At the TASK level, quartz-type AlAsO₄ shows a computed smallest valence-to-conduction band gap at the same k-point of 6.641 eV.